compound; space group; functional; remark; result
monoclinic TlSbP2S6; P21; r2SCAN with spin–orbit coupling; -; intrinsic σ/τ at 900 K 1.9e-05 ×10¹⁸ per Ω m s
monoclinic Ba2GeAs2; P21/c; r2SCAN with spin–orbit coupling; The undoped crystal's own electrons and holes change the coefficient by 10 μV/K or more up to 10¹⁸ per cm³ at 600 K and up to 10¹⁹ at 900 K, and the second set's often at heavier doping and lower temperature too. Those values, of which some even have their sign reversed, hang on the gap, and on giving electrons and holes the same relaxation time. r2SCAN usually makes a gap too narrow. HSE06 gives these bands a gap of 0.91 eV; "intrinsic electrical conductivity in the most conductive direction divided by the relaxation time at 300 K 9e-06 ×10¹⁸ per Ω m s; undoped conductivity-to-relaxation-time ratio in the second most conductive principal direction at 300 K 4.3e-06 ×10¹⁸ per Ω m s"
orthorhombic Ru2Ge3; Pbcn; HSE06 hybrid DFT; -; "intrinsic a-axis conductivity normalised by the relaxation time τ at 600 K 0.0014 ×10¹⁸ per Ω m s; intrinsic a-axis conductivity normalised by the relaxation time τ at 900 K 0.041 ×10¹⁸ per Ω m s; undoped conductivity σ along lattice vector b divided by scattering time τ at 600 K 0.0031 ×10¹⁸ per Ω m s; undoped conductivity σ along lattice vector b divided by scattering time τ at 900 K 0.089 ×10¹⁸ per Ω m s; intrinsic c-axis conductivity per unit relaxation time (σc/τ) at T = 600 K 0.0013 ×10¹⁸ per Ω m s; intrinsic c-axis conductivity per unit relaxation time (σc/τ) at T = 900 K 0.037 ×10¹⁸ per Ω m s"
monoclinic CaP2; P21/c; r2SCAN with spin–orbit coupling; The undoped crystal's own electrons and holes change the coefficient by 10 μV/K or more up to 10¹⁸ per cm³ at 900 K, and the second set's often at heavier doping and lower temperature too. Those values hang on the gap, and on giving electrons and holes the same relaxation time. r2SCAN usually makes a gap too narrow. HSE06 gives these bands a gap of 1.52 eV; "intrinsic electrical conductivity in the most conductive direction divided by the relaxation time at 600 K 0.00028 ×10¹⁸ per Ω m s; intrinsic electrical conductivity in the most conductive direction divided by the relaxation time at 900 K 0.016 ×10¹⁸ per Ω m s; undoped conductivity-to-relaxation-time ratio in the second most conductive principal direction at 600 K 0.00015 ×10¹⁸ per Ω m s; undoped conductivity-to-relaxation-time ratio in the second most conductive principal direction at 900 K 0.0085 ×10¹⁸ per Ω m s; undoped σ/τ along the least conducting axis at 600 K 0.00010 ×10¹⁸ per Ω m s; undoped σ/τ along the least conducting axis at 900 K 0.0068 ×10¹⁸ per Ω m s"
orthorhombic GaSr3P3; Cmce; HSE06 with spin–orbit coupling; -; "intrinsic a-axis conductivity normalised by the relaxation time τ at 600 K 4.7e-06 ×10¹⁸ per Ω m s; undoped conductivity σ along lattice vector b divided by scattering time τ at 600 K 6.5e-06 ×10¹⁸ per Ω m s; intrinsic c-axis conductivity per unit relaxation time (σc/τ) at T = 600 K 8.9e-06 ×10¹⁸ per Ω m s"
Nb3TeCl7; P-3m1; HSE06 with spin–orbit coupling; The electrons are so heavy that they may hop rather than move in bands, which the calculation assumes; intrinsic c-axis conductivity per unit relaxation time (σc/τ) at T = 900 K 0.00020 ×10¹⁸ per Ω m s
BaAl2Te4; P4/nbm; HSE06 with spin–orbit coupling; -; "intrinsic a-axis conductivity normalised by the relaxation time τ at 900 K 1.6e-05 ×10¹⁸ per Ω m s; intrinsic c-axis conductivity per unit relaxation time (σc/τ) at T = 900 K 2.1e-05 ×10¹⁸ per Ω m s"
orthorhombic AuLaSrS3; Cmcm; r2SCAN with spin–orbit coupling; -; "intrinsic a-axis conductivity normalised by the relaxation time τ at 900 K 5.6e-05 ×10¹⁸ per Ω m s; undoped conductivity σ along lattice vector b divided by scattering time τ at 900 K 3.1e-05 ×10¹⁸ per Ω m s; intrinsic c-axis conductivity per unit relaxation time (σc/τ) at T = 900 K 3.4e-05 ×10¹⁸ per Ω m s"
ScSbTe3; Pnma; r2SCAN with spin–orbit coupling; The undoped crystal's own electrons and holes change the coefficient by 10 μV/K or more up to 10¹⁸ per cm³ at 600 K and up to 10¹⁹ at 900 K, and the second set's often at heavier doping and lower temperature too. Those values hang on the gap, and on giving electrons and holes the same relaxation time. r2SCAN usually makes a gap too narrow. HSE06 gives these bands a gap of 0.95 eV; "intrinsic a-axis conductivity normalised by the relaxation time τ at 300 K 1.5e-06 ×10¹⁸ per Ω m s; undoped conductivity σ along lattice vector b divided by scattering time τ at 300 K 5e-06 ×10¹⁸ per Ω m s"
hexagonal GST-147; -; r2SCAN with spin–orbit coupling; The undoped crystal's own electrons and holes change the coefficient by 10 μV/K or more up to 10¹⁸ per cm³ at 300 K, up to 10¹⁹ at 600 K and up to 10²⁰ at 900 K, and the second set's often at heavier doping and lower temperature too. Those values hang on the gap, and on giving electrons and holes the same relaxation time. r2SCAN usually makes a gap too narrow. HSE06 gives these bands a gap of 0.10 eV; intrinsic σ/τ at 900 K 4.0 ×10¹⁸ per Ω m s
hexagonal In4Se3S; P63mc; HSE06 with spin–orbit coupling; -; "intrinsic a-axis conductivity normalised by the relaxation time τ at 600 K 1.4e-05 ×10¹⁸ per Ω m s; intrinsic a-axis conductivity normalised by the relaxation time τ at 900 K 0.0014 ×10¹⁸ per Ω m s; intrinsic c-axis conductivity per unit relaxation time (σc/τ) at T = 600 K 2.9e-05 ×10¹⁸ per Ω m s"
InS; P-6m2; r2SCAN with spin–orbit coupling; -; intrinsic σ/τ at 600 K 2.2e-05 ×10¹⁸ per Ω m s
hexagonal CuY3GeSe7; P63; r2SCAN with spin–orbit coupling; -; "intrinsic a-axis conductivity normalised by the relaxation time τ at 600 K 5.5e-06 ×10¹⁸ per Ω m s; intrinsic c-axis conductivity per unit relaxation time (σc/τ) at T = 600 K 7.5e-06 ×10¹⁸ per Ω m s"
orthorhombic ZrCuNaS3; Cmcm; HSE06 with spin–orbit coupling; -; intrinsic σ/τ at 600 K 1.3e-05 ×10¹⁸ per Ω m s
orthorhombic lithium uranate (Li2UO4); Pnma; r2SCAN with spin–orbit coupling; -; "intrinsic a-axis conductivity normalised by the relaxation time τ at 900 K 7.1e-06 ×10¹⁸ per Ω m s; undoped conductivity σ along lattice vector b divided by scattering time τ at 900 K 0.00015 ×10¹⁸ per Ω m s; intrinsic c-axis conductivity per unit relaxation time (σc/τ) at T = 900 K 9.1e-05 ×10¹⁸ per Ω m s"
anorpiment (arsenic(III) sulfide); -; r2SCAN with spin–orbit coupling; -; "intrinsic electrical conductivity in the most conductive direction divided by the relaxation time at 900 K 3.5e-05 ×10¹⁸ per Ω m s; undoped conductivity-to-relaxation-time ratio in the second most conductive principal direction at 900 K 2.1e-05 ×10¹⁸ per Ω m s; undoped σ/τ along the least conducting axis at 900 K 1.6e-05 ×10¹⁸ per Ω m s"
hexagonal In2Zn4O7; P63/mmc; r2SCAN with spin–orbit coupling; The undoped crystal's own electrons and holes change the coefficient by 10 μV/K or more up to 10¹⁸ per cm³ at 900 K, and the second set's often at heavier doping and lower temperature too. Those values hang on the gap, and on giving electrons and holes the same relaxation time. r2SCAN usually makes a gap too narrow; "intrinsic a-axis conductivity normalised by the relaxation time τ at 600 K 0.00019 ×10¹⁸ per Ω m s; intrinsic a-axis conductivity normalised by the relaxation time τ at 900 K 0.013 ×10¹⁸ per Ω m s"
orthorhombic Al4GaSb5; Imm2; HSE06 with spin–orbit coupling; -; "intrinsic a-axis conductivity normalised by the relaxation time τ at 600 K 1.4e-05 ×10¹⁸ per Ω m s; undoped conductivity σ along lattice vector b divided by scattering time τ at 600 K 9.1e-06 ×10¹⁸ per Ω m s; intrinsic c-axis conductivity per unit relaxation time (σc/τ) at T = 600 K 1.1e-05 ×10¹⁸ per Ω m s"
monoclinic Ge5Te4Se; C2/m; HSE06 with spin–orbit coupling; -; undoped conductivity-to-relaxation-time ratio in the second most conductive principal direction at 900 K 2.8 ×10¹⁸ per Ω m s
SrCa2PN; P4/mmm; HSE06 with spin–orbit coupling; -; "intrinsic σ/τ at 600 K 3.7e-05 ×10¹⁸ per Ω m s; intrinsic σ/τ at 900 K 0.0031 ×10¹⁸ per Ω m s"
Ba2ZnSbP; P21/m; r2SCAN with spin–orbit coupling; The undoped crystal's own electrons and holes change the coefficient by 10 μV/K or more up to 10¹⁸ per cm³ at 600 K and up to 10¹⁹ at 900 K, and the second set's often at heavier doping and lower temperature too. Those values hang on the gap, and on giving electrons and holes the same relaxation time. r2SCAN usually makes a gap too narrow. HSE06 gives these bands a gap of 0.92 eV; "intrinsic electrical conductivity in the most conductive direction divided by the relaxation time at 300 K 3e-05 ×10¹⁸ per Ω m s; undoped conductivity-to-relaxation-time ratio in the second most conductive principal direction at 300 K 8.3e-06 ×10¹⁸ per Ω m s"
trigonal Sn2Sb2Te4S; P-3m1; HSE06 with spin–orbit coupling; -; intrinsic c-axis conductivity per unit relaxation time (σc/τ) at T = 900 K 0.81 ×10¹⁸ per Ω m s
rhombohedral TiZrBa2S6; R-3m; HSE06 with spin–orbit coupling; -; "intrinsic a-axis conductivity normalised by the relaxation time τ at 300 K 4e-06 ×10¹⁸ per Ω m s; intrinsic c-axis conductivity per unit relaxation time (σc/τ) at T = 300 K 3.8e-06 ×10¹⁸ per Ω m s"
α-SnS; Pnma; HSE06 with spin–orbit coupling; -; intrinsic c-axis conductivity per unit relaxation time (σc/τ) at T = 300 K 3.6e-06 ×10¹⁸ per Ω m s